How well do first-principles methods describe Sr3AlSb3 (Cmce)?

Bulk modulus. In the lab it is 34.2 GPa (speed of sound). Calculations give 37 GPa with DFT (r2SCAN), 39 GPa with r2SCAN+rVV10 and 40 GPa with DFT (LDA).